Simulation summary

CdPt2La2 (space group P4/mbm) by DFT (r2SCAN) => volumetric mass density 10.49 g cm⁻³, formation energy with respect to competing phases 1 meV atom⁻¹, cohesive energy (E_coh) 5.14 eV atom⁻¹, DOS at the Fermi level 0.67 per eV per atom
CdPb2O2Cl2 (space group C2/m) by r2SCAN+rVV10 => volumetric mass density 6.99 g cm⁻³, formation energy with respect to competing phases -33 meV atom⁻¹, cohesive energy (E_coh) 3.70 eV atom⁻¹
Y6Se11 (space group Pm) by DFT (r2SCAN) => volumetric mass density 5.75 g cm⁻³, formation energy with respect to competing phases 33 meV atom⁻¹, cohesive energy (E_coh) 5.00 eV atom⁻¹
K4La7Cl25 (space group P21/m) by DFT (r2SCAN) => volumetric mass density 3.46 g cm⁻³, formation energy with respect to competing phases 2 meV atom⁻¹, cohesive energy (E_coh) 4.45 eV atom⁻¹
BeSiO3 (space group C2221) by DFT (r2SCAN) => volumetric mass density 3.04 g cm⁻³, formation energy with respect to competing phases 141 meV atom⁻¹, cohesive energy (E_coh) 6.27 eV atom⁻¹
TcSrAsF (space group P4/nmm) by DFT (r2SCAN) => volumetric mass density 6.27 g cm⁻³, formation energy with respect to competing phases 0 meV atom⁻¹, cohesive energy (E_coh) 4.95 eV atom⁻¹, DOS at the Fermi level 0.28 per eV per atom
Be(BH4)H (space group I212121) by DFT-PBE => volumetric mass density 0.67 g cm⁻³, cohesive energy (E_coh) 3.13 eV atom⁻¹
TcSc (space group Pm-3m), spin-unpolarized by DFT (r2SCAN) => volumetric mass density 7.03 g cm⁻³, cohesive energy (E_coh) 5.17 eV atom⁻¹, DOS at the Fermi level 1.37 per eV per atom
BiAgLi4S4 (space group R-3m) by r2SCAN+rVV10 => volumetric mass density 4.25 g cm⁻³, formation energy with respect to competing phases 57 meV atom⁻¹, cohesive energy (E_coh) 3.44 eV atom⁻¹
Ti2CN (space group R-3m) by DFT-PBE => volumetric mass density 5.12 g cm⁻³, formation energy with respect to competing phases -13 meV atom⁻¹, cohesive energy (E_coh) 7.23 eV atom⁻¹, DOS at the Fermi level 0.35 per eV per atom
HgB2O3F2 (space group C2) by r2SCAN+rVV10 => volumetric mass density 6.83 g cm⁻³, formation energy with respect to competing phases 66 meV atom⁻¹, cohesive energy (E_coh) 5.18 eV atom⁻¹
Fe2SrO6 (space group P-31m) by r2SCAN+U => volumetric mass density 4.39 g cm⁻³, formation energy with respect to competing phases 94 meV atom⁻¹
Mn3W2Cl12 (space group Cm) by r2SCAN+U+rVV10 => volumetric mass density 3.75 g cm⁻³, formation energy with respect to competing phases 39 meV atom⁻¹
caustic potash (space group R3m) by r2SCAN+rVV10 => volumetric mass density 2.18 g cm⁻³, formation energy with respect to competing phases 56 meV atom⁻¹, cohesive energy (E_coh) 3.46 eV atom⁻¹; vs measured: KOH (P21/m): cohesive energy = 980.82 kJ/mol (enthalpy of atomisation at 298 K); KOH (α, P21/m): density = 2.12 g/cm³ (298 K)
MoNiO3F (space group Cc) by r2SCAN+U => volumetric mass density 5.54 g cm⁻³
Cr2CoSe4 (space group C2/m) by DFT (r2SCAN) => volumetric mass density 5.98 g cm⁻³, cohesive energy (E_coh) 3.79 eV atom⁻¹